Within PBEsol, GaOs₂O₆ (P4₂/mnm) is found to have a magnetic moment of 0.00 μB per atom.
VF₄ (vanadium tetrafluoride) (P2₁/c) was studied in r2SCAN+rVV10, where its magnetic moment equals 0.00 μB per atom.